First-principles data

1. theta-Al2O3 (C2/m), vacancy of Al, charge +1, spin 1, on the Al site with 4 O at a mean 1.77 Å, about C1 symmetry, nucleus: Al with 5 O at 1.79 to 1.95 Å, part of the defect, 3.49 Å from the atom with the most spin: HSE06 (remark: the state is in doubt; the isotropic part lacks core polarization) isotropic ²⁷Al HFCC -1.31 MHz, ²⁷Al dipolar hyperfine coupling b (A∥ = a_iso + 2b) 0.54 MHz